Computed values

1. bare Mo(110), surface Mo atom (bonded to H and 10 Mo; level with the adsorbate-free surface's top heavy atom; one of 2 alike) beside the adsorbed product of the step BH3 → BH2* + H*, coverage 0.89 per nm²: RPBE ΔSCF on r2SCAN+rVV10 geometries (remark: its lab check passed, but had no case like this; the product may have lower forms) Mo 3d5/2 core-electron binding energy (CEBE) from E_F on a scale anchored to one measured line 227.71 eV, XPS chemical shift of Mo 3d5/2 from the substrate component -0.19 eV